- tetragonal Pd$_{7}$GaTe$_{2}$ in No. 139: r2SCAN meta-GGA unscreened Drude plasma energy 3.30 eV, minimum Drude plasma frequency over polarization directions 3.09 eV, Q$_{LSP}$ (−ε′/ε″) at 633 nm 0.58, α$_{s}$ (opaque sample) 38 %, fraction of daylight transmitted by a 10-nm-thick film 26 %, hyperbolic spectral bandwidth Δ(ħω) 0.00 eV